Calculated properties

K2BiNbO6 (Pmm2, orthorhombic)
functional: MACE-MPA-0 (machine-learned potential)
remark: without LO-TO splitting
highest-frequency Γ mode without LO–TO splitting: 666 cm^-1

Al2NP (R3m, rhombohedral)
functional: PBE
remark: without LO-TO splitting
highest-frequency Γ mode without LO–TO splitting: 631 cm^-1

Ag3I2Br (P-6m2, hexagonal)
functional: PBE
remark: without LO-TO splitting
highest-frequency Γ mode without LO–TO splitting: 105 cm^-1

diamond-cubic Ge (Fd-3m)
functional: revTPSS
remark: without LO-TO splitting
highest-frequency Γ mode without LO–TO splitting: 306 cm^-1
expt.: highest zone-centre phonon 300.7 cm⁻¹ (diamond, single crystal, 298 K, Raman scattering)

Li2BiVS6 (R-3, rhombohedral)
functional: PET-OMat-S (machine-learned potential)
remark: without LO-TO splitting
highest-frequency Γ mode without LO–TO splitting: 345 cm^-1

ordered CdSe0.8Te0.2 (I-4m2, tetragonal)
functional: revPBE+D3(BJ)
remark: without LO-TO splitting
highest-frequency Γ mode without LO–TO splitting: 199 cm^-1

TlBr, sheet
functional: PBE
remark: without LO-TO splitting
highest-frequency Γ mode without LO–TO splitting: 106 cm^-1

W2MoSi6 (C222, orthorhombic)
functional: PET-OMat-S (machine-learned potential)
remark: without LO-TO splitting
highest-frequency Γ mode without LO–TO splitting: 414 cm^-1

Bi2Se3, nanosheet, +2% equibiaxial in-plane strain
functional: PET-MAD-S 1.6 (machine-learned potential)
remark: without LO-TO splitting
highest-frequency Γ mode without LO–TO splitting: 175 cm^-1

YPt2InSb (P4/nmm, tetragonal)
functional: PBEsol
remark: without LO-TO splitting
highest-frequency Γ mode without LO–TO splitting: 210 cm^-1

ScTlS2 (P6_3/mmc, hexagonal)
functional: r²SCAN
remark: without LO-TO splitting
highest-frequency Γ mode without LO–TO splitting: 367 cm^-1

GeSi7 (P-4m2)
functional: r²SCAN
remark: without LO-TO splitting
highest-frequency Γ mode without LO–TO splitting: 509 cm^-1

Sr7CaSn8O24 (Pm-3m, cubic)
functional: MACE-MPA-0 (machine-learned potential)
remark: without LO-TO splitting
highest-frequency Γ mode without LO–TO splitting: 781 cm^-1

HfSi2O6 (C222)
functional: PBE
remark: without LO-TO splitting
highest-frequency Γ mode without LO–TO splitting: 1121 cm^-1

BaPbHf2O6 (P4/mmm, tetragonal)
functional: MACE-MPA-0 (machine-learned potential)
remark: without LO-TO splitting
highest-frequency Γ mode without LO–TO splitting: 737 cm^-1

MgCN2 (R-3m, rhombohedral)
functional: r²SCAN
remark: without LO-TO splitting
highest-frequency Γ mode without LO–TO splitting: 2176 cm^-1

Rb4HgP2 (R-3m, rhombohedral), cell parameters taken from K4HgP2
functional: PBEsol
remark: without LO-TO splitting
highest-frequency Γ mode without LO–TO splitting: 342 cm^-1

Mo2IrCo (P3m1)
functional: MACE-MPA-0 (machine-learned potential)
remark: without LO-TO splitting
highest-frequency Γ mode without LO–TO splitting: 192 cm^-1

δ-WN, (11-20)-plane biaxial strain: -1%
functional: PBEsol
remark: without LO-TO splitting
highest-frequency Γ mode without LO–TO splitting: 502 cm^-1

MgInAlO4 (R3m, rhombohedral)
functional: PBEsol
remark: without LO-TO splitting
highest-frequency Γ mode without LO–TO splitting: 704 cm^-1

Al2PSb (P-4m2)
functional: PET-OMat-S (machine-learned potential)
remark: without LO-TO splitting
highest-frequency Γ mode without LO–TO splitting: 371 cm^-1

V2Te3 (P-31c, trigonal)
functional: PET-OMat-S (machine-learned potential)
remark: without LO-TO splitting
highest-frequency Γ mode without LO–TO splitting: 219 cm^-1

SnGeSe2 (Pmc21), -4.5% uniaxial strain along [100], other dimensions held
functional: rVV10
remark: without LO-TO splitting
highest-frequency Γ mode without LO–TO splitting: 206 cm^-1

NbNF (Cmmm, orthorhombic)
functional: PET-MAD-S 1.6 (machine-learned potential)
remark: without LO-TO splitting
highest-frequency Γ mode without LO–TO splitting: 788 cm^-1

ZrTi3Si3Ge (Pm, monoclinic)
functional: PET-OMAD-S (machine-learned potential)
remark: without LO-TO splitting
highest-frequency Γ mode without LO–TO splitting: 436 cm^-1

CsCl-type LaHg
functional: PET-OMAD-S (machine-learned potential)
remark: without LO-TO splitting
highest-frequency Γ mode without LO–TO splitting: 80 cm^-1

NbAl5 (R-3c, rhombohedral)
functional: PET-OMat-S (machine-learned potential)
remark: without LO-TO splitting
highest-frequency Γ mode without LO–TO splitting: 361 cm^-1

PbZrSe3 (P4mm, tetragonal)
functional: MACE-MPA-0 (machine-learned potential)
remark: without LO-TO splitting
highest-frequency Γ mode without LO–TO splitting: 292 cm^-1

rock-salt RbH, (001)-plane biaxial strain: +1.5%
functional: PET-MAD-S 1.6 (machine-learned potential)
remark: without LO-TO splitting
highest-frequency Γ mode without LO–TO splitting: 456 cm^-1

CaPd2Si2 (I4/mmm)
functional: PET-OMAD-S (machine-learned potential)
remark: without LO-TO splitting
highest-frequency Γ mode without LO–TO splitting: 384 cm^-1

TaS2, nanosheet, +1.6% equibiaxial in-plane strain
functional: PET-MAD-S 1.6 (machine-learned potential)
remark: without LO-TO splitting
highest-frequency Γ mode without LO–TO splitting: 351 cm^-1

Pb3HfTi2O9 (P4/mmm, tetragonal)
functional: PBE+U
remark: without LO-TO splitting
highest-frequency Γ mode without LO–TO splitting: 714 cm^-1